Simulation summary

Crystal & Space group & Method & Remark & top zone-centre optical mode [cm-1] \\
\hline
BaSr$_{2}$Nb$_{3}$O$_{9}$ & #123 & MACE-MPA-0 (machine-learned potential) & without LO-TO splitting & 560 \\